(101) surface of α-cristobalite SiO₂ with a single-silanol density of 4.9 nm⁻², intact adsorbed YCp3, surface coverage 0.61 nm⁻² | r²SCAN on r²SCAN+rVV10 geometries | vacuum level with the adsorbate relative to that of the adsorbate-free surface 0.01 eV